DFT results

At the rev-vdW-DF2//r2SCAN+rVV10 level, ZrCl4 adsorbed on a full inhibitor layer of aniline (bound by aniline + OH* → C6H6N* + H2O; 4.2 per nm²) on amorphous HfO2 with 6.7 OH per nm² (1.19 nm² cell) (remark: not checked against measurements; one patch of a glass that a learned potential made) shows a molecular adsorption energy (negative if bound) of -0.49 eV.